Simulation summary

Cd₃STe₂ (010) in Imm2, #44, 13.3 Å slab by GGA-PBEsol → E_vac − E_VBM 5.30 eV
SrYCr₂O₈ in I4̄m2, #119, neutral Cr vacancy defect (site 1 of 2), 36-atom simulation cell by GGA-PBEsol (remark: doubtful) → spin polarization P close to the Fermi level -78.71 %, net spin magnetic moment per cell 3 μ_B, maximum atom-resolved spin moment 0.799 μ_B
ScIrCoB₂ in I4̄m2, #119, neutral Ir vacancy defect, 25-atom simulation cell by r2SCAN+rVV10 (remark: doubtful: the average over energy may be far from the value at the Fermi level itself, and can even change the other way) → DOS near EF (about ±0.4 eV) 0.472 states/eV per atom
Zr5Te6 in P-3m1, La substituting for Zr (site 1 of 4), 1 in 15 by LDA (remark: doubtful: it includes the strain energy of another functional's geometry) → substitution energy E_sub -0.36 eV
Ag3Au5Sn8 in C2/m by r²SCAN → volumetric mass density 10.16 g/cm3, ⟨dNN⟩ 2.831 angstrom, lattice constant a 14.97 angstrom, cell parameter along the b axis 8.811 angstrom, c-axis length 5.593 angstrom, cell angle beta (conventional cell) 90.05 °
Zr2NbAu in P4/mmm, (110) surface, 4.8 Å film by r²SCAN → ⟨dNN⟩ 2.763 angstrom, distance between the top and bottom atomic planes of the slab 2.544 angstrom, shortest interatomic distance 2.732 angstrom
Zr2Pt3Se10 in P-3m1, Cl substituting for Se (site 4 of 5), 1 in 30 by PET-OMat-S (machine-learned potential) (remark: doubtful: it includes the strain energy of another functional's geometry) → substitution energy E_sub -0.79 eV
Ca₄GaP in P4/mmm, #123, neutral antisite Ga on the P sublattice, relative to the pure elements, supercell of 24 atoms by BEEF-vdW (remark: doubtful: it includes the strain energy of another functional's geometry) → defect formation enthalpy ΔHf 2.55 eV
RbAgZnS₂ in Cmme, #67, neutral antisite S on the Ag sublattice, relative to the pure elements, supercell of 40 atoms by r²SCAN → defect formation enthalpy ΔHf 1.18 eV
Pt₃Cu in Cmmm, #65, neutral antisite Cu on the Pt sublattice (next to 4 Cu and 8 Pt), 32-atom simulation cell by HSE → DOS near EF (about ±0.4 eV) 0.600 states/eV per atom
CoCu₅Al (100) in I4mm, #107, 3.9 Å slab by HSE → DOS near EF (about ±0.2 eV) 0.280 states/eV per atom, spin polarization P close to the Fermi level 5.66 %, maximum atom-resolved spin moment 2.159 μ_B
Sn2PtS6, neutral Sn vacancy in a sheet, 27-atom cell by HSE → separation of the outermost nuclei along the surface normal 3.628 angstrom, average outward relaxation of the first-neighbor shell around the defect -0.299 angstrom, maximum host-atom displacement 0.814 angstrom
Hf₃IrAu₂Al₃ in P31m, #157, neutral antisite Hf on the Au sublattice, 27-atom simulation cell by r²SCAN → average outward relaxation of the first-neighbor shell around the defect 0.047 angstrom, maximum host-atom displacement 0.146 angstrom
Mg₂PdAl (112̄0) in P6₃/mmc, #194, 10.9 Å slab by r2SCAN+D3(BJ)-ATM (remark: doubtful: it includes the strain energy of another functional's geometry) → specific surface energy 1.39 J/m^2
CaGaAsO in P63mc by HSE → lattice constant a 3.901 angstrom, cell parameter along the b axis 6.756 angstrom, c-axis length 11.55 angstrom, volumetric mass density 4.380 g/cm3, ⟨dNN⟩ 2.128 angstrom, mean Ga NN distance 1.868 angstrom
Zr₂NbBi in P4/mmm, #123 by r²SCAN → mean atomic volume 22.0 Å³ per atom
TaNb₃Ru₄ in P4/mmm, #123 by r2SCAN+SOC → DOS near EF (about ±0.2 eV) 0.861 states/eV per atom
Ti5RhSb2 in I4/mcm, (101) surface, 11.5 Å film by vdW-DF3-opt2 → electron work function 4.08 eV
ZrRuSb in F4̄3m, #216 by r2SCAN+SOC → DOS near EF (about ±0.4 eV) 1.075 states/eV per atom
ZnHg₇Se₄Te₄ in P3m1, #156 by MS1 (remark: doubtful: it includes the strain energy of another functional's geometry) → energy of mixing ΔE_mix (reference states: Zn₂SeTe and Hg₂SeTe, both in space group P3m1) 6.778 meV atom⁻¹
Hf₂S₃Te in Pm, #6, nanosheet, 1L by HSE06+D3 → computed direct gap Eg,dir 0.708 eV
Hf₄S₃Se₅ in Pm, #6 by CAM-B3LYP → computed largest gap near EF 4.006 eV, computed energy separation between the highest filled and lowest empty states 4.006 eV
B11 TiAg, substitutional W impurity at the Ag site, on 1 of 16 sublattice sites by r2SCAN+SOC → substitution energy E_sub 2.41 eV
Sc₄Pd₂AuGa (101̄0) in R3̄m, #166, 5.4 Å slab by GGA-PBEsol → DOS near EF (about ±0.2 eV) 0.829 states/eV per atom
CaScPt₂Ga₂ in P3̄m1, #164 by GGA-PBEsol (remark: without LO-TO splitting) → highest-frequency Γ mode without LO–TO splitting 238 cm-1
TaW₂MoN₄ in P6̄m2, #187 by HSE → computed bandgap 0.00 eV
Mn₃FeB₄ in Pm, #6, substitutional Pt impurity at the Fe site, on 1 of 4 sublattice sites by SevenNet-0 (machine-learned potential) → substitution energy E_sub 0.89 eV
RuCuAl₆ in P2/m, #10, neutral Cu vacancy defect, 32-atom simulation cell by r²SCAN → average outward relaxation of the first-neighbor shell around the defect -0.033 angstrom, maximum host-atom displacement 0.106 angstrom
TiAu2 in I4/mmm, (101) surface, 15.8 Å film by vdW-DF2 → electron work function 4.75 eV
lanthanum yttriate in P6̄m2, #187, substitutional N impurity at the O site, on 1 of 18 sublattice sites by r²SCAN → substitution energy E_sub 5.37 eV
Ga₃AlP₂Sb₂ in R3m, #160 by r²SCAN → computed bandgap 0.00 eV
Ca2Cu4Si3P in P4mm, neutral Si vacancy (site 1 of 3), 30-atom cell by HSE → DOS near EF (about ±0.4 eV) 0.215 states/eV per atom